Calculated properties

We ran EAM (force field) on tetragonal PtAgCu2 (P4/mmm, #123) (remark: doubtful: it relaxed to a cell whose proportions differ from the given one's by over 8%) and found that its mean atomic volume is 13.8 A^3/atom. When orthorhombic Ga2Al11GeB2N16 (Fmm2, #42) is calculated with HSE, the calculated widest gap in the density of states around E_F is 3.383 eV and the calculated ε(lowest unoccupied) − ε(highest occupied) is 0.000 eV. We ran HLE17 on a (100)-oriented monoclinic Hf2RuAu6 surface (C2/m, #12) (12.0 Å slab) and found that its electronic density of states near the Fermi level (within about 0.2 eV) is 0.460 states/eV per atom. We ran GGA-PBEsol on a neutral vacancy on the Au sublattice (site 4 of 5) in tetragonal Au12Ag3Cu (P4/mmm, #123) (32 atoms per supercell) and found that its electronic density of states near the Fermi level (within about 0.4 eV) is 0.296 states/eV per atom. We ran r²SCAN on tetragonal Mg2La4Ir5RhGa8 (I-42m, #121) and found that its formation energy is -0.73 eV per atom. When orthorhombic IrPt2Al3 (Fmmm, #69) is calculated with r2SCAN+SOC, the electronic density of states near the Fermi level (within about 0.4 eV) is 0.212 states/eV per atom. When a neutral vacancy on the Ge sublattice (4-fold site) in tetragonal Y2Ir4GaGe3 (P-4m2, #115) (relative to the pure elements, supercell of 30 atoms) is calculated with r²SCAN, the formation energy is 1.58 eV. When τ-manganese aluminum (P4/mmm, #123) is calculated with DFT-LDA, the electronic density of states near the Fermi level (within about 0.4 eV) is 0.655 states/eV per atom, the spin polarisation near the Fermi level is -33.12 % and the highest spin moment of any atom is 2.403 Bohr magnetons. Experimentally, MnAl (τ, P4/mmm) has an ordered moment of 1.94 μB (for Mn).